[HSE06 ΔSCF] film of SiO2 on (001) Si0.75Ge0.25 fully strained to Si, Ge atom (bonded to 1 H at 1.68 Å, 2 Si at 2.35 to 2.36 Å and 1 Ge at 2.41 Å; bonded to the added H; 7.4 Å into the Si0.75Ge0.25 from the interface) at interstitial H (charge +1; 8.1 Å into the Si0.75Ge0.25 from the interface) in a stack (remark: atoms' shifts narrowly missed their lab check; one small model of the interface; the alloy is an ordered stand-in): core-level Ge 2p binding-energy shift (relative to the mean line inside the Si0.75Ge0.25 without the defect) = 1.04 eV